Computed values

DFT (r2SCAN) run on SrBaSi (space group No. 62), temp. 300 K finished: wavenumber below which vibrational modes carry 50% of the heat current = 33 cm^-1, wavenumber below which vibrational modes carry 90% of the heat current = 113 cm^-1
DFT (r2SCAN) run on Ga₂AuCuO₄ (space group No. 187), temp. 600 K finished: wavenumber below which vibrational modes carry 50% of the heat current = 67 cm^-1, wavenumber below which vibrational modes carry 90% of the heat current = 235 cm^-1
DFT (r2SCAN) run on Ru2HfSi (space group Fm-3m), at 600 K finished: wavenumber below which vibrational modes carry 50% of the heat current = 103 cm^-1, wavenumber below which vibrational modes carry 90% of the heat current = 215 cm^-1
DFT (r2SCAN) run on L12 Rh₃Ta (space group No. 221), temp. 600 K finished: wavenumber below which vibrational modes carry 50% of the heat current = 117 cm^-1, wavenumber below which vibrational modes carry 90% of the heat current = 183 cm^-1
r²SCAN+U+rVV10 run on vanadium(II) bromide (space group No. 164), temp. 600 K finished: wavenumber below which vibrational modes carry 50% of the heat current = 61 cm^-1, wavenumber below which vibrational modes carry 90% of the heat current = 101 cm^-1
r²SCAN+U+rVV10 run on Mg3CoCl8 (space group R-3m), at 600 K finished: wavenumber below which vibrational modes carry 50% of the heat current = 57 cm^-1, wavenumber below which vibrational modes carry 90% of the heat current = 143 cm^-1
DFT (r2SCAN) run on InLaPO (space group No. 166), temp. 300 K finished: wavenumber below which vibrational modes carry 50% of the heat current = 44 cm^-1, wavenumber below which vibrational modes carry 90% of the heat current = 109 cm^-1
DFT (r2SCAN) run on Ag2GaBS4 (space group I-4), at 300 K finished: wavenumber below which vibrational modes carry 50% of the heat current = 40 cm^-1, wavenumber below which vibrational modes carry 90% of the heat current = 139 cm^-1
DFT (r2SCAN) run on MnMg₂N₂ (space group No. 12), temp. 300 K finished: wavenumber below which vibrational modes carry 50% of the heat current = 83 cm^-1, wavenumber below which vibrational modes carry 90% of the heat current = 238 cm^-1
r²SCAN+rVV10 run on Ba2Ca2SbAsO (space group I4mm), at 300 K finished: wavenumber below which vibrational modes carry 50% of the heat current = 38 cm^-1, wavenumber below which vibrational modes carry 90% of the heat current = 179 cm^-1
DFT (r2SCAN) run on Sc₂Ba₂O₅ (space group No. 55), temp. 300 K finished: wavenumber below which vibrational modes carry 50% of the heat current = 57 cm^-1, wavenumber below which vibrational modes carry 90% of the heat current = 311 cm^-1
r²SCAN+U+rVV10 run on Mn₃CoO₈ (space group No. 166), temp. 600 K finished: wavenumber below which vibrational modes carry 50% of the heat current = 137 cm^-1, wavenumber below which vibrational modes carry 90% of the heat current = 306 cm^-1
DFT (r2SCAN) run on Cu₂AgSbSe₄ (space group No. 121), temp. 300 K finished: wavenumber below which vibrational modes carry 50% of the heat current = 22 cm^-1, wavenumber below which vibrational modes carry 90% of the heat current = 81 cm^-1
DFT (r2SCAN) run on Na2O2 (space group P-62m), at 300 K finished: wavenumber below which vibrational modes carry 50% of the heat current = 94 cm^-1, wavenumber below which vibrational modes carry 90% of the heat current = 244 cm^-1
DFT (r2SCAN) run on pentaniobium trisilicide (space group No. 140), temp. 300 K finished: wavenumber below which vibrational modes carry 50% of the heat current = 98 cm^-1, wavenumber below which vibrational modes carry 90% of the heat current = 172 cm^-1
r²SCAN+U run on Ni₃Mg₂O₈ (space group No. 12), temp. 600 K finished: wavenumber below which vibrational modes carry 50% of the heat current = 105 cm^-1, wavenumber below which vibrational modes carry 90% of the heat current = 251 cm^-1
r²SCAN+U run on SnMnO₄ (space group No. 119), temp. 600 K finished: wavenumber below which vibrational modes carry 50% of the heat current = 90 cm^-1, wavenumber below which vibrational modes carry 90% of the heat current = 256 cm^-1
r²SCAN+U run on IrNiF₆ (space group No. 148), temp. 300 K finished: wavenumber below which vibrational modes carry 50% of the heat current = 60 cm^-1, wavenumber below which vibrational modes carry 90% of the heat current = 167 cm^-1
DFT (r2SCAN) run on BaGaBO₃F₂ (space group No. 176), temp. 600 K finished: wavenumber below which vibrational modes carry 50% of the heat current = 56 cm^-1, wavenumber below which vibrational modes carry 90% of the heat current = 258 cm^-1
r²SCAN+U run on SnCoBi₂O₆ (space group No. 14), temp. 300 K finished: wavenumber below which vibrational modes carry 50% of the heat current = 70 cm^-1, wavenumber below which vibrational modes carry 90% of the heat current = 295 cm^-1
r²SCAN+rVV10 run on tantalum oxytribromide (space group No. 12), temp. 300 K finished: wavenumber below which vibrational modes carry 50% of the heat current = 104 cm^-1, wavenumber below which vibrational modes carry 90% of the heat current = 608 cm^-1
DFT (r2SCAN) run on perovskite lanthanum tungsten nitride, temp. 300 K finished: wavenumber below which vibrational modes carry 50% of the heat current = 79 cm^-1, wavenumber below which vibrational modes carry 90% of the heat current = 347 cm^-1
r²SCAN+rVV10 run on NdTeCl (space group P4/nmm), at 300 K finished: wavenumber below which vibrational modes carry 50% of the heat current = 69 cm^-1, wavenumber below which vibrational modes carry 90% of the heat current = 189 cm^-1
DFT (r2SCAN) run on Dy₂OS₂ (space group No. 62), temp. 300 K finished: wavenumber below which vibrational modes carry 50% of the heat current = 42 cm^-1, wavenumber below which vibrational modes carry 90% of the heat current = 126 cm^-1
DFT (r2SCAN) run on cobalt diarsenide (space group No. 14), temp. 600 K finished: wavenumber below which vibrational modes carry 50% of the heat current = 93 cm^-1, wavenumber below which vibrational modes carry 90% of the heat current = 205 cm^-1
r²SCAN+rVV10 run on ordered CdTe₀.₅Se₀.₅ (space group No. 122), temp. 300 K finished: wavenumber below which vibrational modes carry 50% of the heat current = 21 cm^-1, wavenumber below which vibrational modes carry 90% of the heat current = 57 cm^-1
r²SCAN+U run on TaFeNi₂O₆ (space group No. 146), temp. 600 K finished: wavenumber below which vibrational modes carry 50% of the heat current = 66 cm^-1, wavenumber below which vibrational modes carry 90% of the heat current = 182 cm^-1
r²SCAN+U run on CrInMgO₄ (space group No. 91), temp. 600 K finished: wavenumber below which vibrational modes carry 50% of the heat current = 59 cm^-1, wavenumber below which vibrational modes carry 90% of the heat current = 112 cm^-1
DFT (r2SCAN) run on AgZnAsS3 (space group Cc), at 300 K finished: wavenumber below which vibrational modes carry 50% of the heat current = 23 cm^-1, wavenumber below which vibrational modes carry 90% of the heat current = 106 cm^-1
r²SCAN+rVV10 run on MnBa₂As₂ (space group No. 72), temp. 300 K finished: wavenumber below which vibrational modes carry 50% of the heat current = 37 cm^-1, wavenumber below which vibrational modes carry 90% of the heat current = 91 cm^-1
DFT (r2SCAN) run on RuCuTeO₆ (space group No. 15), temp. 300 K finished: wavenumber below which vibrational modes carry 50% of the heat current = 65 cm^-1, wavenumber below which vibrational modes carry 90% of the heat current = 210 cm^-1
r²SCAN+rVV10 run on HgNdCsSe₃ (space group No. 63), temp. 300 K finished: wavenumber below which vibrational modes carry 50% of the heat current = 28 cm^-1, wavenumber below which vibrational modes carry 90% of the heat current = 83 cm^-1